DFT results

Calculations on the solution-phase reaction H3PO4 + SiCl(OH)2(NHSiH3) → SiH3(NH2) + SiCl(OH)2(OP(O)(OH)2) with water as the solvent (1 mol dm⁻³ in pure water, undissociated forms, no explicit solvent) with LC-ωPBE-D3(BJ)/SMD//B3LYP-D4 (remark: checked against only a few measurements) yield a ΔG at 25 °C of -19.4 kJ mol⁻¹. Calculations on the gas-phase dissociative ionization e⁻ + InH2(OMe) → InH2 + OCH3⁺ (rearranged) + 2 e⁻ with B2GP-PLYP-D3(BJ)//ωB97X-D3(BJ) (remark: not checked against measurements) yield a thermochemical reaction threshold ΔE(0 K) of 10.55 eV.